{"formula": "IrP2", "sg": "P21/c", "case": "Si on P's site, site 4e at 0.34 0.62 0.13", "xc": "r2SCAN with HSE06 band edges", "E(0/−1) - E_VBM [eV]": 0.02, "E_CBM - E(0/−1) [eV]": 1.15}
{"formula": "Ca1 Ge1 Li2 O4", "sg": "I-42m, no. 121", "case": "Sb_Ge defect", "xc": "r2SCAN with HSE06 band edges", "full width at half maximum of the emission band at room temperature for hole capture at charge -1 [eV]": 0.81}
{"formula": "At1 N1 Zr1", "sg": "Pmmn, no. 59", "xc": "r2SCAN+rVV10", "energy per unit area required to peel a layer from the bulk [meV/Å²]": 17.2, "exfoliation energy E_exf [meV/atom]": 45, "ionization potential of the 2D sheet [eV]": 5.44}
{"formula": "Ag2 In2 Se3 Te1", "sg": "C2, no. 5", "case": "Co_In defect", "xc": "r2SCAN+rVV10 with HSE06 band edges", "E_ZPL (electron capture, initial charge 0) [eV]": 0.51, "lattice relaxation energy for electron capture by the 0 charge state [eV]": 0.11, "peak photon energy emitted if electron capture by the 0 charge state is radiative [eV]": 0.41, "emission FWHM at room temperature for electron capture in charge state 0 [eV]": 0.18}
{"formula": "m-ZrO2", "case": "Ta_Zr–H_i", "xc": "HSE06", "remark": "shallow levels aren't counted", "most positive stable charge state [e]": 2, "lowest stable charge state q_min [e]": -1}
{"formula": "Bi1 S3 Sc1", "sg": "P21/m, no. 11", "case": "H_i defect, Δμ at the growth limit of lowest defect ΔH_f", "xc": "r2SCAN+rVV10 with HSE06 band edges", "formation energy at the VBM for charge state +1 [eV]": 0.01, "formation energy at the VBM for charge state -1 [eV]": 2.96}
{"formula": "M-type HoTaO4", "case": "Ta_Ho defect", "xc": "r2SCAN with HSE06 band edges", "remark": "further charges may be stable", "number of unpaired electrons outside 4f shells in charge state +2": 0.00, "number of unpaired electrons outside 4f shells in charge state +1": 1, "number of unpaired electrons outside 4f shells in charge state -1": 1, "number of unpaired electrons outside 4f shells in charge state -2": 2, "number of unpaired electrons outside 4f shells in charge state -4": 0.00}
{"formula": "orthorhombic MnCoSi (100) surface", "sg": "Pnma, no. 62", "case": "Mn-terminated, with Co beneath", "xc": "r2SCAN", "work function [eV]": 3.9}